* Hf4Cr3C2N5 (space group R3m, No. 160), Hf-site Zr (site 3 of 4), 8.33% Zr doping: PBEsol+DMFT largest lasting moment of a d shell in the paramagnet 2.239 μB, largest instantaneous moment of a d shell 2.637 μB
* Fe7Rh (space group Im-3m): PBEsol+DMFT largest lasting moment of a d shell in the paramagnet 2.152 μB, largest instantaneous moment of a d shell 2.530 μB